[LDA] 2H-WS2 (#194), isolated sheet, 3 layers: cleavage energy Ecl = 0.20 J m-2
[PBE] SrIr2 (Fd-3m), Ru substituting for Ir, 6.25% Ru (remark: doubtful: the average over energy may be far from the value at the Fermi level itself, and can even change the other way): density of electronic states g(E) within roughly 0.4 eV on either side of the Fermi level = 0.971 states/eV per atom